monoclinic HfO2, N_O–Mg_Hf center, charge 0, spin 1/2, on the O site with 3 Hf at a mean 2.08 Å, about C1 symmetry, nucleus: Mg with 6 O at 2.01 to 2.29 Å and 1 N at 2.37 Å, part of the defect, 2.37 Å from the atom with the most spin | HSE06 (remark: the isotropic part lacks core polarization) | ²⁵Mg principal hyperfine coupling constant of smallest magnitude 2.46 MHz | principal value of A(²⁵Mg) with the second-largest magnitude 3.17 MHz | magnesium-25 hyperfine interaction along the principal axis of strongest coupling 3.63 MHz
bare Ru(0001) slab, surface Ru atom (bonded to 9 Ru, and to S of the adsorbate; 0.1 Å above the adsorbate-free surface's top heavy atom) beside intact adsorbed COS, coverage 0.99 × 10¹⁴ cm⁻² | r2SCAN on r2SCAN+rVV10 geometries (remark: at best metastable, as a reacted form is lower) | Bader charge on Ru in the ground state -0.01 e | Bader charge on core-ionised Ru, counting the hole's positive charge -0.28 e
Ga-Zn-O in the amorphous phase (Ga:Zn at. ratio 1:2), Zn atom (with a share of the trapped electrons; neighbours O at 1.99, 2.03 and 2.10 Å; nearest metal Zn at 2.64 Å; 2.45 Å from the defect) at interstitial H (charge -1; as a hydroxyl; nearest metals Zn at 2.4 Å, Zn at 2.6 Å, Zn at 2.6 Å, Zn at 2.6 Å and Zn at 2.7 Å) | r2SCAN (remark: not checked against measurements; a learned potential made the glass; metals trap two of the electrons, and in HSE06 such forms are almost never as stable as charge +1; includes a lasting rearrangement of the glass; without the cell's charged background, about 0.2 eV higher per unit of positive charge; with the core hole its sign may differ) | Zn 1s binding energy shift in the initial-state approximation, relative to the Zn mean in the pristine film 0.67 eV | initial-state Zn 1s core-level shift (CLS) from the same atom's binding energy in the pristine structure 0.66 eV
Zn7MgSe8 in #216, Rh_Mg, chemically ordered alloy | DD-RSH-CAM (remark: less sure for a partly filled d or f shell) | (+/0) donor level above the valence band 0.36 eV | (+/0) donor level below the conduction band 2.84 eV | (0/−) acceptor level above the valence band 2.48 eV | (0/−) acceptor level below the conduction band 0.72 eV
aqueous cleavage of the Si-O bond of Si-OH at a corner of the cube Si8O12, whose other corners bear H (a cluster model of SiO2) by water, microsolvated by 3 additional waters, in pure water, associative channel | r2SCAN-D4/SMD//B3LYP-D4 (remark: this method missed its lab check) | largest free energy barrier at 25 °C measured from the reactants or any preceding minimum 82.6 kJ/mol | per-bond log10 TST rate (rate in s⁻¹) in water alone at T = 25 °C -1.7
reaction Ge(OH)F2-GeH3 + HF2⁻ (Ge-Ge cleavage, aqueous, Ge cluster model), 3 additional explicit H₂O, etchant at 1 mol L⁻¹, associative reaction path | ωB97M-V/SMD//B3LYP-D4 (remark: this method missed its lab check) | Gibbs free energy of the fourth transition state (2 H transfers) relative to the separated reactants at 25 °C 121.6 kJ/mol | ΔG_PC relative to isolated reactants (T = 25 °C) -7.2 kJ/mol
CH3C(CH)NH2* → CH2C(CH)NH2* + H*, Al/Cu-terminated θ-CuAl2(101) | RPBE//rev-vdW-DF2 (remark: not checked against measurements; the surface itself rearranges) | reaction energy E_rxn, non-interacting separate adsorbates 0.38 eV
bare Si(100), with buckled dimers (p(2×2)), reaction ZrCl4 → ZrCl3* + Cl* (dissociative adsorption), 1.18 nm² cell | rev-vdW-DF2//r2SCAN+rVV10 (remark: r2SCAN+rVV10 missed its lab check on barriers; a higher saddle may lie on the way; the saddle covers only a later part of the step; the saddle covers only part of the step) | E_a (reverse) 0.06 eV
In-Ga-O in the amorphous phase (In:Ga at. ratio 1:1), O atom (bonded to 2 In and 1 Ga at 1.88 to 2.17 Å), non-defective cell, melt-quench realization 8 | LAK on r2SCAN geometries (remark: such values missed their lab check; a learned potential made the glass) | ¹⁷O NMR quadrupolar coupling parameter C_Q 5.19 MHz
the gas-phase protolysis MoI4 + N2H4 → Mo(NH2NH)I3 + HI | transition-state theory with Eckart tunneling on ωB97M-V//ωB97X-D3(BJ) (remark: this method missed its lab check on rates) | log10 of the high-pressure-limit rate constant (cm³ molecule⁻¹ s⁻¹) at 100 °C -12.8 | log10 of the high-pressure-limit rate constant (cm³ molecule⁻¹ s⁻¹) at 200 °C -13.0 | log10 of the high-pressure-limit rate constant (cm³ molecule⁻¹ s⁻¹) at 300 °C -13.1 | log10 of the high-pressure-limit rate constant (cm³ molecule⁻¹ s⁻¹) at 400 °C -13.1
hexagonal La2O3 in #164, H_i–Si_La center, charge +1, spin 1/2, about C1 symmetry, nucleus: La with 7 O at 2.32 to 2.86 Å, 3.79 Å from the atom with the most spin | DD-PBE0 on HSE06 geometries (remark: this charge is never the stable one; probably depends on the cell's size) | net unpaired spin inside the atomic Voronoi polyhedron 0.122 electrons
GaN, O_N–Li_Ga center, charge +1, spin 1, about C1 symmetry, nucleus: Ga with 4 N at 1.93 to 1.95 Å, 1.95 Å from the atom with the most spin, the 3rd highest in isotropic coupling's size of 3 such | PBEsol on HSE06 geometries (remark: the isotropic part lacks core polarization) | gallium-69 contact hyperfine constant -33.9 MHz | anisotropic part (A∥ − a_iso)/2 of the ⁶⁹Ga hyperfine interaction 1.05 MHz